At the MS0 level, Sn₂PbGeSe₈ (P2/m, monoclinic) (remark: doubtful: it includes the strain energy of another functional's geometry) shows a ΔH_mix relative to Sn₃GeSe₈ (P2/m) and Pb₃GeSe₈ (P2/m) of 67.95 meV atom⁻¹.

According to r²SCAN+rVV10, SnPb₂GeSe₈ (P2/m, monoclinic) (remark: doubtful: the cell and its end members may not have kept one structure) has a ΔH_mix relative to Sn₃GeSe₈ (P2/m) and Pb₃GeSe₈ (P2/m) of 33.89 meV atom⁻¹.